DFT results

Within DFT (LDA), a Br dopant on an O site (next to 1 Sn) in Ruddlesden-Popper dibarium stannate (sublattice concentration 1/20) (remark: doubtful: it includes the strain energy of another functional's geometry) is found to have a substitution energy of 3.77 eV. Within PET-OMat-S (machine-learned potential), Rh substituting for Ir in MgIrZn2 in I4/mmm (1 in 9) is found to have a substitution energy of -0.29 eV. A Sc dopant on a Ni site in L12 PtNi3 in Pm-3m, cubic (sublattice concentration 1/24) was studied in PET-OMat-S (machine-learned potential), where its substitution energy equals -1.79 eV. Within DFT (r2SCAN), a Sc dopant on a Ca site in CaAl4 in I4/mmm, tetragonal (sublattice concentration 1/9) is found to have a substitution energy of 0.95 eV. Within DFT (PBEsol), C substituting for N in In5AlNP5 in P1 (1 in 4) is found to have a substitution energy of 2.21 eV. Within DFT (r2SCAN), a Bi dopant on a Nb site in cubic Laves phase NbCo2 (sublattice concentration 1/8) is found to have a substitution energy of 1.74 eV. Bi substituting for Te (site 4 of 4) in Cd5HgS2Te4 in P3m1 (1 in 12) was studied in PBEsol+D3(BJ) (remark: doubtful: it includes the strain energy of another functional's geometry), where its substitution energy equals 1.70 eV. Within DFT (PBEsol), a P dopant on a N site in chalcopyrite zinc tin nitride (sublattice concentration 1/16) is found to have a substitution energy of 0.90 eV. A Ni dopant on a vanadium site in Ti2VCN2 in I4/mmm, tetragonal (sublattice concentration 1/5) was studied in hybrid DFT (HSE06) (remark: doubtful), where its substitution energy equals 3.10 eV. A Ge dopant on a P site in In2GaPAs2 in P1, triclinic (sublattice concentration 1/6) was studied in PET-OMat-S (machine-learned potential), where its substitution energy equals 1.07 eV. Within MS-B86bl, a Cl dopant on a B site in Ba2Pt6BGe in R-3m, rhombohedral (sublattice concentration 1/4) (remark: doubtful: it includes the strain energy of another functional's geometry) is found to have a substitution energy of 3.22 eV. A Ca dopant on an Au site in Nb3Au2 in I4/mmm, tetragonal (sublattice concentration 1/10) was studied in PET-OMat-S (machine-learned potential), where its substitution energy equals 1.31 eV. A vanadium dopant on a W site (site 5 of 5) in W5MoIr5Cu in Pm, monoclinic (sublattice concentration 1/10) was studied in MS0 (remark: doubtful: it includes the strain energy of another functional's geometry), where its substitution energy equals -0.51 eV. An Y dopant on a Nb site (site 2 of 2) in niobium(IV) selenide in P63/mmc, hexagonal (sublattice concentration 1/12) was studied in PET-MAD-S 1.6 (machine-learned potential) (remark: doubtful: it includes the strain energy of another functional's geometry), where its substitution energy equals -0.99 eV. A Cd dopant on a Ga site (site 1 of 3) in La4Ga3Sn in Pmm2, orthorhombic (sublattice concentration 1/12) was studied in PET-OMAD-S (machine-learned potential), where its substitution energy equals 0.74 eV. Within hybrid DFT (HSE06), Au substituting for B in AgBC4N4 in P-43m (1 in 4) is found to have a substitution energy of 3.62 eV.